Computed values

Compound & Symmetry & Functional & Result \\
\hline
Ba1 Mg2 O3 & Immm & DFT (r2SCAN) & highest lattice vibrational frequency 629 cm^-1; highest longitudinal-optic mode frequency at the Brillouin zone centre 629 cm^-1; average phonon frequency ⟨ω⟩ 324 cm^-1; TD derived from the average phonon frequency 622 K; largest phonon DOS gap 0 cm^-1; zero-point energy 60.3 meV per atom \\
Pd2MnSn & Fm-3m & DFT (r2SCAN) & rms atomic displacement of palladium per Cartesian direction at 298 K 0.116 Å; rms atomic displacement of manganese per Cartesian direction at 298 K 0.097 Å; rms atomic displacement of tin per Cartesian direction at 298 K 0.097 Å \\